ωB97M(2) with measured sublimation enthalpies run on reaction Ir(C2H4)2Cp(g) + 1/2 H2(g) → Ir(s) + CpH(g) + 2 C2H4(g) (remark: the same calculation in ωB97M-V missed its lab check) finished: change in enthalpy on reaction, ΔH, at 298 K = 0.89 eV
CCSD(T) with measured sublimation enthalpies run on the reaction 5 Al(C2H5)3(g) + TaI5(g) → Ta(s) + 5 Al(C2H5)2I(g) + 5/2 C2H4(g) + 5/2 C2H6(g) finished: change in enthalpy on reaction, ΔH, at 298 K = -2.50 eV
ωB97M(2) with measured sublimation enthalpies and rev-vdW-DF2's formation energy of the solid run on reaction Co(CO)3(NO)(g) + 2/3 Si3H8(g) → CoSi2(s) + 3 CO(g) + 8/3 H2(g) + NO(g) (remark: the same calculation in ωB97M-V missed its lab check) finished: change in enthalpy on reaction, ΔH, at 298 K = 2.27 eV
ωB97M(2) with measured sublimation enthalpies and rev-vdW-DF2's formation energy of the solid run on the reaction Ni(tmeda)Cl2(g) + 2 SiH2I2(g) → NiSi(s) + tmeda(g) + SiCl2(g) + 2 H2(g) + 2 I2(g), tmeda: tetramethylethylenediamine (remark: the same calculation in ωB97M-V missed its lab check) finished: change in enthalpy on reaction, ΔH, at 298 K = 3.21 eV
CCSD(T) with measured sublimation enthalpies run on reaction MoO2Br2(g) + 3/2 N2H4(g) → Mo(s) + 3/2 N2(g) + 2 HBr(g) + 2 H2O(g) finished: change in enthalpy on reaction, ΔH, at 298 K = -1.99 eV
ωB97M-V with measured sublimation enthalpies and rev-vdW-DF2's formation energy of the solid run on reaction Ti(N(CH3)2)3Cp(g) + 15/4 [AlH(CH3)2]2(g) → TiAl(s) + 13/2 Al(CH3)3(g) + 3 HCN(g) + 7/2 CH4(g) (remark: this method missed its lab check) finished: change in enthalpy on reaction, ΔH, at 298 K = 2.87 eV
ωB97M-V with measured sublimation enthalpies and rev-vdW-DF2's formation energy of the solid run on deposition of NbSi2(s) from NbF5(g) and 13/4 SiH2Cl2(g), releasing 5/4 SiF4(g) and 13/2 HCl(g) (remark: this method missed its lab check) finished: change in enthalpy on reaction, ΔH, at 298 K = 0.35 eV
ωB97M-V with measured sublimation enthalpies and rev-vdW-DF2's formation energy of the solid run on reaction CoH(PF3)4(g) + 3 SiH2Cl2(g) → CoSi(s) + 2 SiHCl3(g) + 4 PF3(g) + 5/2 H2(g) (remark: this method missed its lab check) finished: change in enthalpy on reaction, ΔH, at 298 K = -0.64 eV
CCSD(T) with measured sublimation enthalpies and rev-vdW-DF2's formation energy of the solid run on MoO2Br2(g) + 5 SiH2Cl2(g) → MoSi2(s) + SiBr2(g) + 2 SiO(g) + 10 HCl(g) finished: change in enthalpy on reaction, ΔH, at 298 K = 7.87 eV
ωB97M(2) with measured sublimation enthalpies run on reaction Ru(acac)2(CO)2(g) + 6 HCOOH(g) → Ru(s) + 18 CO(g) + 13 H2(g), acac: acetylacetonate (remark: the same calculation in ωB97M-V missed its lab check) finished: change in enthalpy on reaction, ΔH, at 298 K = 14.88 eV
ωB97M(2) with measured sublimation enthalpies and rev-vdW-DF2's formation energy of the solid run on reaction NiCp(NO)(g) + 2 SiH4(g) → NiSi2(s) + CpH(g) + H2(g) + NH3(g) + H2O(g) (remark: the same calculation in ωB97M-V missed its lab check) finished: change in enthalpy on reaction, ΔH, at 298 K = -4.09 eV
CCSD(T) with measured sublimation enthalpies run on reaction Rh(C2H4)2Cp(g) + 15/2 HCHO(g) → Rh(s) + 2 C2H4(g) + 15/2 CO(g) + 5 CH4(g) finished: change in enthalpy on reaction, ΔH, at 298 K = -5.27 eV